At the RPBE ΔSCF on r2SCAN+rVV10 geometries level, a surface Rh atom (bonded to H and 9 Rh; level with the adsorbate-free surface's top heavy atom; one of 6 alike) beside reacted GeH4 (split into GeH (on Rh) and 3 × H (on Rh)) on pristine rhodium (111) substrate (surface coverage 1.01 nm⁻²) (remark: its lab check passed, but had no case like this; other products may be lower) shows a Rh 3d5/2 binding energy (referenced to the Fermi level, calibrated to one measured line) of 306.83 eV and a Rh 3d5/2 chemical shift referenced to the substrate's own Rh 3d5/2 line of -0.39 eV.